Formula & System & Theory & Remark & Result \\
\hline
gaseous CoCl & name: cobalt monochloride & CCSD(T)//ωB97X-D3(BJ) & not checked against measurements; spin-contaminated; not a one-electron transition, so may not be a spectrum's first strong band & vertical ionization energy 8.57 eV \\
reaction AlCpCl* → AlCl* + (Cp)* on Al-terminated RuAl(100) & - & harmonic transition-state theory on r²SCAN+rVV10//rev-vdW-DF2 & the same calculation in rev-vdW-DF2 missed its lab check on barriers; no saddle, and the path may rise further & log10 k$_{fwd}$ (s⁻¹) at 200 °C 5.4; log10 k$_{fwd}$ (s⁻¹) at 300 °C 6.5; log10 k$_{fwd}$ (s⁻¹) at 400 °C 7.3; log10 of the site-normalized backward rate constant in s⁻¹ at unit coverages, 300 °C 9.4 \\
displacement of one H$_{2}$O from [Ni(H$_{2}$O)$_{6}$]²⁺(aq) by C$_{4}$H$_{4}$O$_{6}$²⁻(aq) to form [Ni(C$_{4}$H$_{4}$O$_{6}$)(H$_{2}$O)$_{5}$](aq) & ligand, in any protonation state: L-tartrate & ωB97M-V/C-PCM//B3LYP-D4 with no outer waters & the same calculation in ωB97M-V/SMD missed its lab check & log10 of the complex formation constant at 25 °C 16.9 \\
isolated system of one neutral titanium atom and one neutral cobalt atom & pair energy minus the sum of the isolated-atom energies, lowest state found & scalar-relativistic CCSD(T) & not checked against measurements & pair interaction energy at an interatomic distance of 0.6 Å 537.1 eV; pair interaction energy at an interatomic distance of 0.7 Å 284.9 eV; pair interaction energy at an interatomic distance of 0.8 Å 159.6 eV; pair interaction energy at an interatomic distance of 0.9 Å 92.45 eV; pair interaction energy at an interatomic distance of 1 Å 53.33 eV; pair interaction energy at an interatomic distance of 1.1 Å 29.60 eV \\
gas-phase reaction e + TiClI → TiCl + I⁺ + 2e & - & PBE0-D3(BJ)//ωB97X-D3(BJ) & not checked against measurements; includes a large, rough spin-orbit shift & thermodynamic threshold energy at 0 K 13.92 eV \\
fragmentation of gaseous TeO$_{2}$(OH) into TeO$_{2}$ and OH⁻ upon electron capture & - & r²SCAN-D4//ωB97X-D3(BJ) & not checked against measurements & thermodynamic threshold energy at 0 K -0.01 eV \\
CH$_{3}$CHOH adsorbed on Mo(110) with an F precoverage of 10.7 nm⁻² & 1.12 nm² surface supercell & optB88-vdW//rev-vdW-DF2 & the same calculation in rev-vdW-DF2 missed its lab check on clean surfaces; the layer rearranges into a higher form than its reference, and a lower one may exist; the layer has a lower arrangement that the search missed & ΔE$_{form}$ with CH$_{4}$, H$_{2}$O and H$_{2}$ gases as the energy reference 1.16 eV; ΔΔE_ads vs. clean surface (positive = weaker binding) 0.19 eV \\
the gas-phase dissociative ionization e⁻ + MoSF → MoF⁺ + S + 2 e⁻ & - & r²SCAN-D4//ωB97X-D3(BJ) & not checked against measurements & thermodynamic threshold energy at 0 K 12.93 eV \\
OH-terminated amorphous Ta$_{2}$O$_{5}$ (4.7 OH nm⁻²) & (1-ethyl-1,4-cyclohexadiene)(ethylbenzene)ruthenium adsorbed, 1.27 nm² surface unit cell & ωB97M-V//r²SCAN+rVV10 & not checked against measurements; one patch of a glass that a learned potential made; the slab has a lower form & non-dissociative adsorption energy (negative if bound) -1.61 eV \\
amorphous indium gallium oxide (In:Ga = 1:5 in atomic ratio) with interstitial oxygen & at a site where it rests at charge 0 as a peroxide ion, with O bonded to Ga at 1.88 Å, In at 2.13 Å, and O bonded to Ga at 1.86 Å, Fermi level at the conduction band minimum, against ½O2 & DD-PBE0 & a learned potential made the glass; not checked against measurements, and a related check on crystals missed; one site in one model; includes a lasting rearrangement of the glass & formation energy in charge state -2 -2.62 eV \\
reaction AlH2(EtCp)* → AlH2* + (EtCp)* on Al/Ir-terminated IrAl(110) & - & rev-vdW-DF2 & this method missed its lab check; a bond is so stretched that an adsorbate may be little more than its pieces; a pose with a barely broken bond is lower; the path may rise further; only an estimate, as no saddle converged & forward barrier E$_{a}$,fwd, referenced to the adsorbed reactant 0.03 eV \\
amorphous InGaZnO$_{4}$ with a low mass density of 5.53 g cm⁻³ & Zn atom (neighbours O at 1.96, 1.99, 2.02 and 2.04 Å; nearest metal In at 2.99 Å; 2.67 Å from the defect) at interstitial H (charge +1; as a hydroxyl; nearest metals Zn at 2.4 Å, Zn at 2.5 Å, Zn at 2.7 Å, In at 3.1 Å and Ga at 3.4 Å) & HSE06 ΔSCF on r²SCAN geometries & not checked against measurements; a learned potential made the glass; includes a lasting rearrangement of the glass; without the cell's charged background, about 0.2 eV higher per unit of positive charge & Zn 2p binding energy relative to the average for zinc in the defect-free film 0.14 eV \\